First-principles data

Calculations on Ag2NiSn intermetallic (space group Fm-3m) (external pressure of 3 GPa) with LDA yield a density of electronic states g(E) within roughly 0.2 eV on either side of the Fermi level of 0.467 states/eV per atom and an average Fermi velocity of 6.964 10⁵ m/s.